DFT results

Crystal	Case	Method	Remark	⁶⁷Zn NQCC (C_Q) [MHz]
a-In–Ga–Zn–O with cation ratio In:Ga:Zn = 2:1:3	Zn atom (bonded to 4 O at 1.96 to 2.01 Å), defect-free, melt-quenched sample 7	HSE06 on r2SCAN geometries	such values missed their lab check; a learned potential made the glass	24.3
a-In-Zn-O (cation ratio In:Zn = 1:5)	Zn atom (bonded to 4 O; 3.35 Å from the defect) at an O vacancy holding two H (charge +2; as one H on metal and a hydroxyl; the missing O was bonded to 2 In and 2 Zn; nearest metals Zn at 1.8 Å, In at 2.4 Å, In at 2.4 Å, Zn at 2.8 Å and Zn at 3.6 Å)	LAK on r2SCAN geometries	such values missed their lab check; a learned potential made the glass	-22.0
a-In-Zn-O (cation ratio In:Zn = 1:2)	Zn atom (bonded to 4 O; 3.93 Å from the defect) at interstitial H (charge -1; as a hydroxyl; nearest metals Zn at 2.2 Å, Zn at 2.2 Å, Zn at 2.6 Å, In at 2.7 Å and In at 2.9 Å)	LAK on r2SCAN geometries	such values missed their lab check; a learned potential made the glass; it may ionize in a larger cell; metals trap two of the electrons, and in HSE06 such forms are almost never as stable as charge +1	17.7
a-Ga-Zn-O (cation ratio Ga:Zn = 1:2)	Zn atom (bonded to 4 O; to 5 O without the defect; 2.33 Å from the defect) at an O vacancy holding one H (charge +1; as H on metal; the missing O was bonded to 1 Ga and 3 Zn; nearest metals Ga at 1.7 Å, Zn at 2.2 Å, Zn at 2.3 Å, Zn at 2.6 Å and Zn at 3.4 Å)	LAK on r2SCAN geometries	such values missed their lab check; a learned potential made the glass	-26.3
a-Ga-Zn-O (cation ratio Ga:Zn = 1:5)	Zn atom (bonded to 4 O and 1 H; to 4 O without the defect; 1.88 Å from the defect) at an O vacancy with one H 2.8 Å away (charge -1; as H on metal; the missing O was bonded to 1 Ga and 2 Zn; the metals nearest to the vacant site are Zn at 1.5 Å, Ga at 1.6 Å, Zn at 1.9 Å, Zn at 3.2 Å and Zn at 3.5 Å)	LAK on r2SCAN geometries	such values missed their lab check; a learned potential made the glass; metals trap two of the electrons, and in HSE06 such forms are almost never as stable as charge +1	-9.8
a-In-Zn-O (cation ratio In:Zn = 1:3)	Zn atom (bonded to 4 O; 3.05 Å from the defect) at interstitial H (charge -1; as a hydroxyl; nearest metals Zn at 2.4 Å, Zn at 2.4 Å, Zn at 2.7 Å, Zn at 2.8 Å and Zn at 2.9 Å)	HSE06 on r2SCAN geometries	such values missed their lab check; a learned potential made the glass; it may ionize in a larger cell; metals trap two of the electrons, and in HSE06 such forms are almost never as stable as charge +1; includes a lasting rearrangement of the glass	-16.5
a-In–Ga–Zn–O with cation ratio In:Ga:Zn = 1:3:6	Zn atom (bonded to 4 O at 1.94 to 2.11 Å), defect-free, melt-quenched sample 8	HSE06 on r2SCAN geometries	such values missed their lab check; a learned potential made the glass	-25.1
a-Ga-Zn-O (cation ratio Ga:Zn = 1:1)	Zn atom (bonded to 3 O and 1 H; to 4 O without the defect; 1.69 Å from the defect) at interstitial H (charge -1; as H on metal; nearest metals Zn at 1.6 Å, Zn at 1.7 Å, Ga at 3.2 Å, Ga at 3.2 Å and Ga at 3.5 Å)	LAK on r2SCAN geometries	such values missed their lab check; a learned potential made the glass; usually not the lowest form at this charge; includes a lasting rearrangement of the glass	10.8
a-In-Zn-O (cation ratio In:Zn = 2:1)	Zn atom (bonded to 4 O at 1.90 to 2.05 Å), defect-free, melt-quenched sample 7	HSE06 on r2SCAN geometries	such values missed their lab check; a learned potential made the glass	34.4
a-Ga-Zn-O (cation ratio Ga:Zn = 2:1)	Zn atom (bonded to 4 O; 3.55 Å from the defect) at interstitial H (charge -1; as H on metal; nearest metals Zn at 1.6 Å, Ga at 1.9 Å, Ga at 2.9 Å, Ga at 2.9 Å and Ga at 3.0 Å)	LAK on r2SCAN geometries	such values missed their lab check; a learned potential made the glass; usually not the lowest form at this charge	-11.4